Compound  Space group  Functional  Atomic volume [A^3/atom]
ZnNbF6  P2_1/c, #14  r2SCAN+rVV10  11